{"formula": "Y2Sc6AlGaN10", "sg": "P1", "xc": "GGA-PBEsol", "remark": "doubtful: the gap is so narrow that the bands may be inverted", "electron effective mass m* [mₑ]": 0.26}
{"formula": "GeSiO4", "sg": "P21212", "case": "(010) surface, 7.0 Å film", "xc": "HSE06@PBE", "calculated VBM–CBM gap [eV]": 4.5}
{"formula": "theta-alumina", "case": "substitutional N impurity at the O site (N_O) (site 2 of 3), 8.33% N doping", "xc": "DFT-LDA", "net spin magnetic moment per cell [μ_B]": 1, "max. atomic spin moment m_s [μ_B]": 0.277}
{"formula": "TiPt8", "sg": "I4/mmm", "case": "(001) facet, 3.9 Å thick", "xc": "GGA-PBE", "density of states N(E) averaged over approximately E_F ± 0.2 eV [states/eV per atom]": 1.221}
{"formula": "WMoSe3Te", "sg": "Pmn21", "case": "2D form, layer count 2", "xc": "PBE+D3(BJ)", "remark": "doubtful", "E_vac − E_CBM [eV]": 4.3}
{"formula": "fluorite-type Al2Cu", "sg": "Fm-3m", "case": "substitutional Co impurity at the Cu site (Co_Cu), 12.5% Co doping", "xc": "GGA-PBE", "density of states N(E) averaged over approximately E_F ± 0.4 eV [states/eV per atom]": 0.350}
{"formula": "germanium disulfide-II", "case": "(110) facet, 9.8 Å thick", "xc": "rev-vdW-DF2", "E_vac − E_CBM [eV]": 4.4}
{"formula": "NbWMo2S8", "sg": "Pmm2", "case": "neutral S vacancy (site 1 of 4), 24-atom cell", "xc": "rev-vdW-DF2", "density of states N(E) averaged over approximately E_F ± 0.4 eV [states/eV per atom]": 0.328}